Computed values

| crystal | theory | nearest-neighbor Ru–Nb distance [Å] |
|---|---|---|
| Ru_Nb defect 1.2 Å beneath the Si-terminated (10$\bar{1}$2) surface of NbSi$_{2}$ | rev-vdW-DF2 | 3.03 |